Calculated properties

- orthorhombic Ag2Ni2La3Si4 (space group Immm): r2SCAN unscreened Drude plasma energy 3.30 eV, lowest principal unscreened plasma frequency 2.52 eV, lowest-energy plasmon 13.86 eV, opaque-surface solar absorptance α_sol 50 %, visible light transmittance of a 10 nm film 34 %, spectral extent of optical hyperbolicity 0.00 eV